{"formula": "amorphous InGaZnO4", "case": "Ga atom (bonded to 5 O; 3.43 Å from the defect) at interstitial H (charge -1; as H on metal; nearest metals Zn at 1.7 Å, In at 1.8 Å, Ga at 2.9 Å, Zn at 3.0 Å and In at 3.2 Å)", "xc": "LAK on r2SCAN geometries", "remark": "such values missed their lab check; a learned potential made the glass; usually not the lowest form at this charge; includes a lasting rearrangement of the glass", "C_Q (e²qQ/h) of ⁷¹Ga [MHz]": 23.0}